Simulation summary

- VN2F2 in P4/mmm: r2SCAN+rVV10 cell volume per atom 16.0 Å³/atom